First-principles data

We ran transition-state theory on r²SCAN+rVV10 on the reaction O-H* + Hf(NMe2)4 → O-Hf(NMe2)3* + HNMe2 (Hf(NMe2)4 = tetrakis(dimethylamido)hafnium) at a full inhibitor layer of aniline (bound by aniline + OH* → C6H6N* + H2O; 2.3 per nm²), less one molecule per cell, on hydroxylated monoclinic ZrO2(-111), with 4.5 bridging OH per nm² (1.33 nm² cell, gas at 10 Pa) (remark: not checked against measurements; other bonds change too; with estimated vibrations) and found that its base-10 logarithm of the reactive sticking coefficient, 250 °C is 0.0.

We ran r²SCAN on r²SCAN+rVV10 geometries on a surface Si atom (bonded to 4 O, and to O of the adsorbate; 1.4 Å below the adsorbate-free surface's top heavy atom) beside intact adsorbed RuO4 on dried amorphous SiO2, with strained, exposed Si and 1.4 free OH per nm² (coverage 0.69 per nm²) (remark: one small patch, and a learned potential made the glass; the surface is metastable, as it has a lower form) and found that its Bader charge on Si in the ground state is 3.22 e and its final-state partial charge on Si from Bader analysis, including the charge of the core hole is 3.35 e.